rev-vdW-DF2 run on reaction Rh(CH2CHCHCH2)(Cp)* → Rh(CH2CHCCH2)(Cp)* + H* on Rh(111) precovered with 5.7 NH per nm², 1.57 nm² of surface per periodic cell (remark: this method missed its lab check on clean surfaces' barriers) finished: energy of the transition state relative to the gas-phase reactant = 0.21 eV, energy of the transition state less that on the clean surface, both relative to the gas = 2.40 eV
rev-vdW-DF2 run on bilayer of GaSe-type GaInTe2 (Te-Ga-In-Te from the bottom) in AbbA CbbC stacking, stacking order: bottom → top, anions: uppercase (remark: not checked against measurements) finished: valence band maximum relative to the vacuum above = -5.229 eV, conduction band minimum relative to the vacuum above = -4.497 eV
RPBE//r2SCAN+rVV10 run on dimerized Si₀.₅Ge₀.₅(100)-(2×1) with all dimer atoms singly capped by chlorine, etch step (*Si)GeCl3 → *SiCl + GeCl2(g) (GeCl2 leaving; once the site has reacted with 2 Cl2), at the Ge that starts bonded to Cl at 2.18, Cl at 2.18, Cl at 2.20, Cl at 2.77 and Si at 2.53 Å, whose 2.18 Å bond breaks, whose 2.53 Å bond breaks, 1.22 nm² cell (remark: r2SCAN+rVV10 missed its lab check on barriers; a lower path may exist; includes the strain of a crowded layer; one random arrangement of the alloy) finished: activation barrier = 0.30 eV
LC-ωPBE-D3(BJ)/SMD//B3LYP-D4 run on oxidation of Ge(GeH₃)(SiH₃)₂-H (a cluster analogue of SiGe) at its Ge-H bond by ethaneperoxoic acid in aqueous media, 3 extra explicit waters, c(etchant) = 1 mol/L, oxidation in one step (remark: this method missed its lab check) finished: Gibbs energy of the reactant complex relative to the separated reactants (25 °C) = 17.8 kJ/mol, Gibbs energy of the transition state relative to the separated reactants (Ge-O forms, H-O forms, Ge-H breaks and O-O breaks, 25 °C) = 137.3 kJ/mol, Gibbs energy of the product complex relative to the separated reactants (25 °C) = -334.4 kJ/mol
RPBE//rev-vdW-DF2 run on the reaction Al(MeCp)(CH3)2* → Al(CH3)2* + (MeCp)* on Al-terminated D023-ZrAl3(110) (remark: this method puts whole depositions too far uphill) finished: reaction energy (each species adsorbed separately) = -0.52 eV
HSE06 on r2SCAN+rVV10 geometries run on polar o-ZrO₂ with 12.5% of the cations replaced by Ce, (111)-oriented film at +2% epitaxial strain, biaxial, one Zr₂₈Ce₄O₆₄ special quasirandom structure, uniform switching in which polar layers become spacers and vice versa finished: calculated band gap (at the transition state) = 3.96 eV
r2SCAN ΔSCF on r2SCAN+rVV10 geometries run on bare Ru(0001) surface, C atom (bonded to O and 2 C, and to Ru of the surface; C-O 1.39 Å, C-C 1.46 to 1.51 Å, C-surface Ru 2.32 Å; one of 2 alike) of intact adsorbed Ru(acac)3, areal coverage of 0.63 per square nanometer (remark: not checked against measurements; partly dissociated, with a bond stretched by over 18%) finished: core-level C 1s binding-energy shift (relative to C bonded to 4 H in gaseous CH4, after adding the adsorbate-free surface's work function) = -0.59 eV, initial-state part of the C 1s shift (relative to C bonded to 4 H in gaseous CH4, after adding the adsorbate-free surface's work function) = 3.93 eV, final-state (screening) part of the C 1s shift (relative to C bonded to 4 H in gaseous CH4, after adding the adsorbate-free surface's work function) = -4.52 eV
ωB97M-V/C-PCM//B3LYP-D4 run on reaction in water in which the ClO⁻ anion oxidizes the Ge–H bond of GeH₃-H, 3 extra explicit waters, c(etchant) = 1 mol/L, oxidation in one step (remark: this method missed its lab check) finished: Gibbs energy of the reactant complex relative to the separated reactants (25 °C) = 36.5 kJ/mol, Gibbs energy of the transition state relative to the separated reactants (Ge-O forms, H-O forms, Ge-H breaks and O-Cl breaks, 25 °C) = 131.9 kJ/mol, Gibbs energy of the product complex relative to the separated reactants (25 °C) = -321.7 kJ/mol
rev-vdW-DF2 run on the reaction Si3H8* → SiH3SiH2SiH2* + H* on Co/Si-terminated CoSi(100) precovered with 3.4 CO per nm², 1.17 nm² cell finished: Si-H distance in the transition state (breaking bond) = 2.60 Å, magnitude of the transition state's imaginary frequency (rigid slab) = 358 cm-1, net Bader charge on the adsorbate in the transition state = 0.02 e, zero-point correction to the forward barrier = -0.05 eV
r2SCAN+rVV10 run on wurtzite Al₀.₈₆B₀.₁₄N(0001) film sandwiched between N-terminated NbN(111) electrodes under short-circuit conditions, 8 cation planes, ordered alloy with zigzag chains of the minority cation, rock-salt NbN strained to the film, single domain, planes counted from the interface the polarization points away from (remark: not checked against measurements; an electrode reconstructed; an interface reacted) finished: density of states at the Fermi level in cation plane 7 = 0.0010 per eV per cation, density of states at the Fermi level in cation plane 8 = 0.0077 per eV per cation
rev-vdW-DF2 run on adsorbed Si₂H₆ on the Si-terminated CoSi₂(111) slab with a preadsorbed iPr-amd coverage of 1.3 nm⁻², 1.49 nm² cell, iPr-amd: N,N'-diisopropylacetamidinate finished: net Bader charge on the adsorbate = 0.00 e, work function change on adsorption = 0.09 eV, highest harmonic wavenumber of the adsorbate = 2162 cm-1
HSE06 run on rhombohedral barium metatitanate, Pt-on-Ti substitution (Pt_Ti), μ_i = μ_i(pure element) for every species (remark: a hybrid suits this metal reservoir poorly; not checked against measurements) finished: formation energy with Fermi level at valence band top (charge +4) = 6.16 eV, formation energy with Fermi level at valence band top (charge +2) = 6.94 eV, formation energy with Fermi level at valence band top (charge +1) = 7.66 eV, formation energy with Fermi level at valence band top (charge -1) = 11.43 eV, formation energy with Fermi level at valence band top (charge -2) = 14.54 eV